DFT results

Crystal	Functional	Remark	Result
ZrSiTe–single-layer GaTe interface	r2SCAN+rVV10 with HSE06 band edges	this method failed a lab check: a barrier's change between two contacts, against spectra	n-type barrier height 1.31 eV; p-type barrier height 0.808 eV
orthorhombic PtGe2(010)/hexagonal Si3N4(10-10) Schottky contact	r2SCAN+rVV10 with HSE06 band edges	this method failed a lab check: a barrier's change between two metals on one substrate	n-type barrier height 4.00 eV; p-type barrier height 1.79 eV
monolayer antimonene on Tl(0001)	r2SCAN+rVV10 with HSE06 band edges	this method failed a lab check: a barrier's change between two contacts, against spectra	n-type barrier height 0.535 eV; p-type barrier height 0.935 eV
AgMg(110)/HfO2(−111) (baddeleyite type) stack	r2SCAN+rVV10 with HSE06 band edges	-	n-type barrier height 1.51 eV
cubic PrH2(111)/chalcopyrite CaGeN2(110) Schottky contact	r2SCAN+rVV10 with HSE06 band edges	this method failed a lab check: a barrier's change between two metals on one substrate; 4f levels left out	n-type barrier height 2.23 eV; p-type barrier height 1.78 eV
Er3Si5 on top of AlAs(110)	r2SCAN with HSE06 band edges	this method failed a lab check: a barrier's change between two contacts on one III–V crystal; this method failed a lab check: a barrier's change between two nitrides or other such compounds on Si or Ge; 4f levels left out	n-type barrier height 0.644 eV; p-type barrier height 1.35 eV
body-centered cubic Nb(110)/orthorhombic Al4CO4(010) Schottky contact	r2SCAN+rVV10 with HSE06 band edges	this method failed a lab check: a barrier's change between two metals on one substrate	n-type barrier height 1.57 eV; p-type barrier height 3.64 eV
P-3m1 PtSe2(0001) on C2/c Ta2O5(110), fit 3	r2SCAN+rVV10 with HSE06 band edges	this method failed a lab check: a barrier's change between two metals on one substrate	n-type barrier height 2.71 eV; p-type barrier height 1.98 eV
hexagonal Hf(0001)/trigonal CaMg2Bi2(0001) Schottky contact	r2SCAN+rVV10 with HSE06 band edges	this method failed a lab check: a barrier's change between two metals on one substrate	n-type barrier height 0.418 eV
Fm-3m TaC(100) on Ia-3 Lu2O3(100)	r2SCAN+rVV10 with HSE06 band edges	this method failed a lab check: a barrier's change between two metals on one substrate	n-type barrier height 1.83 eV; p-type barrier height 3.88 eV
cubic LaH2(111)/triclinic In4Sn3O12(001) Schottky contact	r2SCAN+rVV10 with HSE06 band edges	this method failed a lab check: a barrier's change between two metals on one substrate	n-type barrier height -0.874 eV; p-type barrier height 3.65 eV
Au(110)–single-layer MoSSe (S side down) interface	r2SCAN+rVV10 with HSE06 band edges	this method failed a lab check: a barrier's change between two contacts, against spectra	n-type barrier height 0.358 eV; p-type barrier height 1.59 eV
W on top of Cd2SeTe(110)	r2SCAN with HSE06 band edges	this method failed a lab check: a barrier's change between two contacts on one III–V crystal; this method failed a lab check: a barrier's change between two nitrides or other such compounds on Si or Ge	n-type barrier height -0.600 eV; p-type barrier height 1.70 eV
orthorhombic Fe3Al2Si4(001)/hexagonal GaS(0001) Schottky contact	r2SCAN+rVV10 with HSE06 band edges	this method failed a lab check: a barrier's change between two metals on one substrate	n-type barrier height 0.443 eV; p-type barrier height 1.83 eV
B2 NdZn(110)/tetragonal SrMoO4(001) Schottky contact	r2SCAN+rVV10 with HSE06 band edges	this method failed a lab check: a barrier's change between two metals on one substrate; 4f levels left out	n-type barrier height 0.464 eV; p-type barrier height 4.72 eV
MoSi2(110)–single-layer BiOCl interface	r2SCAN+rVV10 with HSE06 band edges	this method failed a lab check: a barrier's change between two contacts, against spectra	n-type barrier height -0.447 eV; p-type barrier height 3.98 eV